Computed values

Crystal  Space group  System  Method  Remark  Defect formation enthalpy with the Fermi energy at midgap [eV]
AgLa3SiSe7  P63  Mn atom occupying a La lattice site, in the growth regime where the defect forms most readily  r2SCAN with HSE06 band edges  further charges may be stable  1.06